DFT results

| formula | space group | functional | result |
|---|---|---|---|
| silver magnesium fluoride Ag3MgF6 | P2_1/c | r²SCAN | other spins edge below the valence band top 0.04 eV; other spins edge above the conduction band bottom 1.92 eV |
| yttrium zirconium nitride Y2ZrN3 | I4/mmm | r²SCAN | resistivity times mean free path along worst axis 17.9 ×10⁻¹⁶ Ω m² |